compound	space group	case	method	remark	result
amorphous InGaZnO_x (In/Ga/Zn molar ratio 3/1/1)	-	O atom (of those within 4 Å) whose 1s level changes most at an O vacancy (charge +2)	LAK on r²SCAN geometries	such values missed their lab check; a learned potential made the glass; some sites aren't minima in HSE06; some sites include a lasting rearrangement of the glass	¹⁷O C_Q magnitude (mean of 34 sites) 3.34 MHz; minimum magnitude of the ¹⁷O quadrupolar coupling constant C_Q over 34 sites 1.12 MHz; ¹⁷O NMR quadrupolar coupling magnitude abs(C_Q), highest of 34 sites 6.33 MHz; 1σ width of the distribution of oxygen-17 quadrupolar coupling (C_Q) magnitudes over 34 sites 1.32 MHz; size of the quadrupole coupling C_Q of ¹⁷O, mean over the 5 sites where it's bonded to 2 In, 1 Ga and 1 Zn 2.82 MHz
h-boron nitride	P6_3/mmc	B-on-N antisite defect adjacent to N-site O (B_{N}–O_{N}), at the measured lattice, charge 0, spin 1/2, about C1 symmetry	HSE06	-	combined contribution of all boron atoms to the net spin magnetisation 0.83 electrons; combined contribution of all nitrogen atoms to the net spin magnetisation 0.16 electrons; combined contribution of all oxygen atoms to the net spin magnetisation 0.01 electrons
4H-silicon carbide	P6_3mc	vacant Si site adjacent to an interstitial F atom (Va_{Si}–F_{i}), on the quasi-cubic site of Si, net spin 2 μB at charge -1 and 1 μB at charge -2	DD-r²SCAN	the spin is unsure	mass-weighted structural difference ΔQ = (Σ m_i ΔR_i²)^½ between charge states -1 and -2 1.22 amu^½ Å; largest single-atom relaxation between charge states -1 and -2 0.21 angstrom
dissociation of adsorbed Al(CH3)2Cl into adsorbed Al(CH3)2 and Cl on CH3-precovered Al/Ni-terminated NiAl(110) (7.5 CH3/nm²)	-	0.94 nm² cell	RPBE//rev-vdW-DF2	the layer rearranges into a higher form than its reference, and a lower one may exist; an adsorbed state may be short-lived; the layer has a lower arrangement that the search missed; the barrier may be far too high, as the path may not begin at the reactant's lowest pose	E_TS − E(separately adsorbed products) 0.94 eV
clean InAs(110)	-	reaction H2 → H* + H* (dissociative adsorption), 1.57 nm² cell	transition-state theory on RPBE//r²SCAN+rVV10	r2SCAN+rVV10 missed its lab check on barriers	log10 of the rate in s⁻¹ per unoccupied site for gas-phase reactant at 1 Torr crossing the barrier at 100 °C -17.0; log10 of the rate in s⁻¹ per unoccupied site for gas-phase reactant at 1 Torr crossing the barrier at 200 °C -12.5; log10 of the rate in s⁻¹ per unoccupied site for gas-phase reactant at 1 Torr crossing the barrier at 300 °C -9.6; log10 of the rate in s⁻¹ per unoccupied site for gas-phase reactant at 1 Torr crossing the barrier at 400 °C -7.6
gaseous MgCp(SH)	-	name: (cyclopentadienyl)(sulfanyl)magnesium	binary-encounter-Bethe (BEB) theory on G0W0 levels//ωB97X-D3(BJ)	not checked against measurements	total ionization cross section at an incident electron energy of 10 eV 0.453 Å²; total ionization cross section at an incident electron energy of 12 eV 1.92 Å²; total ionization cross section at an incident electron energy of 15 eV 4.40 Å²; total ionization cross section at an incident electron energy of 20 eV 8.67 Å²; total ionization cross section at an incident electron energy of 30 eV 14.4 Å²; total ionization cross section at an incident electron energy of 50 eV 18.5 Å²
near-interfacial V_O defect with one N atom added, a-HfO2 on a-InGa3Zn2O8	-	1.4 Å into the amorphous InGa3Zn2O8 from interface 1	HSE06	one site in one model; one charge is only metastable; the glass itself may hold the carrier; includes a wider rearrangement of the stack; this method missed its lab check	trap energy E_T − E_V for the +1/0 transition, with respect to the a-InGa3Zn2O8 valence band 3.43 eV
amorphous In-Ga-O with In:Ga = 3:1	-	In atom (bonded to 5 O; 3.30 Å from the defect) at an O vacancy (charge 0; the missing O was bonded to 4 In; nearest metals In at 1.8 Å, In at 2.0 Å, In at 2.4 Å, In at 2.6 Å and In at 3.3 Å)	LAK on r²SCAN geometries	such values missed their lab check, which had only other elements; a learned potential made the glass; it may ionize in a larger cell	indium-115 quadrupolar coupling C_Q -284 MHz
anatase TiO2	I41/amd	vanadium (V, which isn't a vacancy) on Ti's site, net spin 0 μB at charge +1 and 1 μB at charge 0	HISS	the host also self-traps holes; such values missed their lab check	vertical PL energy, valence band hole captured by the defect at q = 0 1.07 eV; vertical photoionisation energy for hole release from charge state +1 3.36 eV
α-Al2O3	R-3c	interstitial Pt, charge +1, spin 1/2, about C1 symmetry, nucleus: O with 4 Al at 1.91 to 2.03 Å and 1 Pt at 2.31 Å, 2.31 Å from the atom with the most spin	HSE06	-	¹⁷O principal hyperfine coupling constant (smallest in magnitude) -46.8 MHz; intermediate-magnitude principal value of the ¹⁷O hyperfine tensor -47.0 MHz; oxygen-17 hyperfine interaction tensor eigenvalue farthest from zero -88.8 MHz; A_iso^core(¹⁷O) 10.8 MHz
clean GaSb(110) surface	-	recoil ejection of Ga from the surface, kick along the outward normal to the Ga atom, which has 3 Ga-Sb bonds to the surface and lies 0.77 Å below the highest atom, 1.58 nm² cell at 0 K	RPBE on r²SCAN geometries	not checked against measurements	single-point removal energy of neutral Ga with no geometry optimization 4.07 eV
homogeneous gas reaction in which Ga(C2H5)2(CH3) and Al(CH3)3 swap ligands to yield Ga(C2H5)(CH3)2 and Al(C2H5)(CH3)2	-	-	ωB97X-D3(BJ)	-	Ga–C interatomic distance for the bond that reacts in the first reactant 1.98 angstrom; Mayer bond order of the reacting Ga-C bond in the first reactant 1.00; net charge on the Ga atom in reactant 1 by Hirshfeld partitioning 0.51 e; Al–C bond length (reacting bond, second reactant) 1.96 angstrom; Mayer bond order (MBO) of the reactive Al–C bond in the second reactant 1.05; Hirshfeld charge of the aluminum atom in the second reactant 0.59 e
O absorbed interstitially just under the Sc-terminated ScSi(010) surface	-	axes c < a < b, the most weakly bound atom of an adsorbed layer of 5.2 O atoms/nm² (3 per cell), with the others left on the surface, most stable site 2.15 to 4.3 Å deep	BEEF-vdW on rescaled rev-vdW-DF2 geometries	the same calculation in rev-vdW-DF2 missed its lab check on pure metals; metastable, as a structure with a displaced host atom lies lower	E_rel with respect to O_ads 0.61 eV
wurtzite aluminum nitride	-	N-site Se (Se_{N}), charge 0, spin 1/2, about Cs symmetry, nucleus: Al with 4 N at 1.90 to 1.92 Å and 1 Al at 2.64 Å, 2.64 Å from the atom with the most spin, mean of 2 alike	HSE06	-	aluminum-27 nuclear quadrupole coupling eQV_zz/h 2.23 MHz; asymmetry parameter of the electric-field-gradient (EFG) tensor 0.23; spin density integrated over the atom's Voronoi cell 0.112 electrons; N_s↑ − N_s↓ in the atom's PAW sphere 0.002 electrons; spin-up minus spin-down p occupation in the atom's PAW sphere 0.016 electrons; N_d↑ − N_d↓ in the atom's PAW sphere 0.015 electrons
near-interface N vacancy in Al2O3/GaN(0001)	-	1.5 Å into the GaN from interface 1, the Ga face, (0001), of GaN against Al2O3	HSE06	one site in one model; the defect moves or rebonds away from this site; includes a wider rearrangement of the stack; this method missed its lab check	thermodynamic charge transition level ε(+3/+1) referenced to the GaN valence band maximum 1.71 eV
HfZrO4	Pc	N on O's site next to Sr on Hf's site, polar orthorhombic phase, Hf and Zr in alternate (001) planes, charge +2, spin 1/2, on the O site with 2 Hf and 1 Zr at a mean 2.11 Å, about C1 symmetry, nucleus: Sr with 7 O at 2.26 to 2.79 Å and 1 N at 2.53 Å, part of the defect, 2.53 Å from the atom with the most spin	PBEsol on HSE06 geometries	-	⁸⁷Sr quadrupole coupling e²Qq/h 75.0 MHz; spin density integrated over the atom's Voronoi cell 0.005 electrons
amorphous Ga-Zn-O with Ga:Zn = 1:2	-	O atom (bonded to 2 Ga and 1 Zn at 1.86 to 1.97 Å), defect-free, quenched sample 5	r²SCAN with semicore states	such values missed their lab check; a learned potential made the glass	C_Q(¹⁷O) 4.78 MHz
hexagonal tantalum disilicide (TaSi2)	P6_222	C40 structure, in shear on (0001) along [01-10], other stresses relaxed	r2SCAN	not checked against measurements	engineering shear strain γ_m corresponding to the stress maximum 19.2 %
cubic intermetallic ScAl	Pm-3m	interstitial He atom (He_{i}), under 1 bar of He, if no compound forms	RPBE on rescaled r²SCAN geometries	not checked against measurements	base-10 logarithm of the solid solubility of helium at 100 °C in atoms per matrix atom -47.1; base-10 logarithm of the solid solubility of helium at 400 °C in atoms per matrix atom -28.8; base-10 logarithm of the solid solubility of helium at 800 °C in atoms per matrix atom -20.3
clean Al(111) surface	-	C atom (in C5H7CuO2; bonded to 3 H and C; one of 2 alike) of the adsorbed product of the step Cu(acac)2 → Cu(acac)* + acac*, coverage 0.91 per nm²	PBEsol ΔSCF on r²SCAN+rVV10 geometries	its lab check passed, but had no case like this; the product may have lower forms	C 1s binding energy (referenced to the Fermi level, calibrated to one measured line) 285.42 eV
silicon dangling bond back-bonded to three N atoms with an S atom added, near the interface of Si3N4 on the polar faces of GaN	-	1.0 Å into the amorphous Si3N4 from interface 2, the N face, (000-1), of GaN against Si3N4	HISS	one site in one model; the site was built around H, so may be tight; a lower structure may be missing; the passivant also bonds to other atoms; its rebonding leaves an atom further out short of a bond; not checked against measurements	passivation reaction energy (negative if exothermic) exchanging atoms with orthorhombic S8 (Fermi level at mid-gap of GaN) -0.06 eV; passivation reaction energy (negative if exothermic) from H2S, releasing H2 (Fermi level at mid-gap of GaN) 0.43 eV
amorphous HfO2 surface at a coverage of 6.7 F atoms per nm²	-	surface Hf atom (bonded to 3 O and 3 F, and to O of the adsorbate; 2.7 Å below the adsorbate-free surface's top heavy atom) beside intact adsorbed MeOH, coverage 0.84 per nm²	r²SCAN+rVV10	one small patch, and a learned potential made the glass; the surface is metastable, as it has a lower form; a bond of the surface opens	shortest Hf–O bond 1.97 angstrom; distance from Hf to its farthest bonded O neighbor 2.04 angstrom; shortest Hf–F bond 2.21 angstrom; distance from Hf to its farthest bonded F neighbor 2.23 angstrom; Hf–O bond length to the adsorbate 2.21 angstrom
H3PO4 attack on a Ga(NH2)2(NH3)-NHGa(NH2)2(NH3) cluster representing GaN with Ga–N bond rupture in aqueous medium	-	3 further explicit waters, etchant at 1 mol/L, a path on which the metal first binds the new group	r²SCAN-D4/SMD//B3LYP-D4	this method missed its lab check; the metal has fewer neighbors than in many solids, so may react far more easily than its film; the metal may hold too few waters; ωB97M-V's barriers on metals are below measured ones; forms with a further bridge, which can be much lower, were left out	Gibbs free energy barrier at 25 °C (largest rise from the reactants or any preceding minimum) 42.3 kJ/mol; log10(k_Eyring/s⁻¹) per bond at 25 °C with 1 mol/L etchant 5.4
excess Rh atom in non-crystalline In2O3	-	charge +3, mean over cells' lowest sites	r2SCAN	this method missed its lab check; a learned potential made the glass; charge or spin leaves the guest in some cells	shortest Rh–X distance (X = any atom) 1.94 angstrom
hexagonal molybdenum phosphide (MoP)	P-6m2	Mo-site Hf (Hf_{Mo})	RPBE on r²SCAN geometries	not checked against measurements	heat of solution of hafnium (references: bulk Hf and bulk Mo) -0.53 eV
Re_1 on Rh(110)	-	-	r²SCAN+rVV10	this method missed its lab check on metal adatoms; the adatom is metastable, as it's lower once it enters or rearranges the surface; the slab's magnetism may be an artefact	E_ads (vs. isolated atom, negative = bound) -6.316 eV
amorphous InGaZnO_x (In/Ga/Zn molar ratio 5/1/3)	-	O atom (bonded to 2 In and 2 Zn; 2.71 Å from the defect) at an O vacancy holding two H (charge +2; as one H on metal and a hydroxyl; the missing O was bonded to 2 In, 1 Ga and 1 Zn; nearest metals In at 2.2 Å, Zn at 2.2 Å, In at 2.3 Å, Ga at 2.3 Å and In at 3.4 Å)	HSE06 on r²SCAN geometries	such values missed their lab check; a learned potential made the glass	C_Q(¹⁷O) -2.73 MHz
periclase (magnesium oxide)	-	Mg-site Sc (Sc_{Mg}), net spin 0 μB at charge +1 and 1 μB at charge 0	r2SCAN	-	mass-weighted structural difference ΔQ = (Σ m_i ΔR_i²)^½ between charge states +1 and 0 1.13 amu^½ Å; largest single-atom relaxation between charge states +1 and 0 0.11 angstrom
HfSiO4	I41/amd	vanadium (V, which isn't a vacancy) on Hf's site, in its lowest form at each charge	HSE06	the supercell may bias an open shell's anisotropy; not checked against measurements	(0/-1) charge transition level above the VBM at -1.5% hydrostatic volume change 2.653 eV; (0/-1) charge transition level above the VBM at +1.5% hydrostatic volume change 2.408 eV; (0/-1) charge transition level above the VBM at -2% biaxial strain in the (001) plane 2.667 eV; (0/-1) charge transition level above the VBM at +2% biaxial strain in the (001) plane 2.404 eV; ε(0/-1) − E_VBM for the lowest-energy orientation under [100] uniaxial stress at -1% strain 2.538 eV; ε(0/-1) − E_VBM for the lowest-energy orientation under [100] uniaxial stress at +1% strain 2.480 eV
pre-reactive complex for gas-phase ligand exchange between Mo(CH3)Cl4 and Al(CH3)3 to form Mo(CH3)2Cl3 and Al(CH3)2Cl	-	doublet	r²SCAN-D4//ωB97X-D3(BJ)	not checked against measurements	ΔH(298 K) relative to separated reactants -37.7 kJ/mol
V2AlC	P63/mmc	Mo migration by the vacancy mechanism, on Al's site, paired with a vacancy of Al	r2SCAN	-	local magnetic moment on Mo in the transition state 0 μ_B; relaxation volume at the saddle point -0.1 Å3; nearest molybdenum-vanadium distance at the transition state 2.43 angstrom; nearest molybdenum-aluminum distance at the transition state 2.54 angstrom
W-site Ge in amorphous W39Si23N38	-	mean over sites	r2SCAN	not checked against measurements; a learned potential made the glass; other atoms move most in some hops; some hops don't start from their lowest state; some hops end in hardly any well; some hops differ from the host atom's; sites were chosen for an easy hop of the host's atom	ΔQ relative to W self-diffusion (ΔE_m − E_b, vacancy mechanism, E_b > 0 for attraction) -1.23 eV